{"compound": "Mg5PdIn", "space_group": "P4/mmm", "method": "r²SCAN", "electron-phonon resistivity at 300 K [μΩ cm]": 7}
{"compound": "ordered Mg0.5Zn0.5La", "space_group": "#123", "method": "PBEsol", "electron-phonon resistivity at 300 K [μΩ cm]": 49}
{"compound": "Cu2PdSr", "space_group": "#166", "system": "same cell size and shape as SrAgCu2", "method": "PBEsol", "electron-phonon resistivity at 300 K [μΩ cm]": 8}
{"compound": "CMo2Si2", "space_group": "#194", "method": "PBEsol", "electron-phonon resistivity at 300 K [μΩ cm]": 32}
{"compound": "NiPZr", "space_group": "#187", "method": "r²SCAN", "electron-phonon resistivity at 300 K [μΩ cm]": 43}
{"compound": "ZrNiAl-type RuScSi", "method": "PBEsol", "electron-phonon resistivity at 300 K [μΩ cm]": 93}
{"compound": "Ge2LaMgPt", "space_group": "#119", "system": "same cell size and shape as SrMgPtGe2", "method": "PBEsol", "electron-phonon resistivity at 300 K [μΩ cm]": 22}
{"compound": "CuIr2", "space_group": "#164", "method": "PBEsol", "electron-phonon resistivity at 300 K [μΩ cm]": 6}
{"compound": "GaNi4Sc", "space_group": "#216", "method": "PBEsol", "electron-phonon resistivity at 300 K [μΩ cm]": 48}
{"compound": "YRh2Sn", "space_group": "I4/mmm", "method": "PBEsol", "electron-phonon resistivity at 300 K [μΩ cm]": 15}
{"compound": "Hf2Ru", "space_group": "#139", "method": "r²SCAN", "electron-phonon resistivity at 300 K [μΩ cm]": 26}
{"compound": "AgAl2Cu", "space_group": "#119", "system": "same cell size and shape as AgCuZn2", "method": "r²SCAN", "electron-phonon resistivity at 300 K [μΩ cm]": 9}
{"compound": "CuPd3", "space_group": "#47", "method": "r²SCAN", "electron-phonon resistivity at 300 K [μΩ cm]": 15}
{"compound": "Pd (palladium)", "system": "-0.75% isotropic strain within the (111) plane", "method": "PBEsol", "electron-phonon resistivity at 300 K [μΩ cm]": 8, "expt.": "unstrained Pd (Fm-3m): resistivity 10.8 μΩ cm (293 K)"}
{"compound": "LaZnGa2Al4", "space_group": "P4/mmm", "method": "r²SCAN", "electron-phonon resistivity at 300 K [μΩ cm]": 19}
{"compound": "ordered Sr2Sb0.5As0.5", "space_group": "#123", "method": "r²SCAN", "electron-phonon resistivity at 300 K [μΩ cm]": 32}